Q: What does r2SCAN meta-GGA give for hexagonal scandium palladium germanide (ScPd₆Ge₂) (space group P6̄2m, #189) (lattice fixed to that of ScPd₆Sn₂)?
A: The elastic constant C33 is 100.9 GPa, the elastic constant C44 is 32.91 GPa and the Poisson's ratio (Voigt–Reuss–Hill average) is 0.415.

Task: estimate the DFT-LDA result for tetragonal scandium manganese cadmium carbide (Sc₂MnCdC) (space group P4/mmm, #123) (remark: not the ground state; doubtful).
Answer: elastic constant C33 386.4 GPa, elastic constant C44 74.66 GPa, Poisson's ratio (Voigt–Reuss–Hill average) 0.252, polycrystalline longitudinal sound velocity 6.541 km s⁻¹, transverse sound velocity v_t of the polycrystalline aggregate 3.768 km s⁻¹ and Debye temperature from elastic constants 505.2 K

Q: What does rev-vdW-DF2 give for hexagonal tungsten tantalum sulfide (WTaS₄) (space group P6̄m2, #187)?
A: The elastic constant C33 is 56.52 GPa, the elastic constant C44 is 12.17 GPa and the Poisson's ratio (Voigt–Reuss–Hill average) is 0.247.

Task: estimate the r2SCAN meta-GGA result for Sc2FeAl4Ga2 (space group I4/mmm).
Answer: elastic constant C33 189.4 GPa, elastic constant C44 41.65 GPa, Poisson's ratio (Voigt–Reuss–Hill average) 0.255, polycrystalline longitudinal sound velocity 6.323 km s⁻¹, transverse sound velocity v_t of the polycrystalline aggregate 3.625 km s⁻¹ and Debye temperature from elastic constants 464.8 K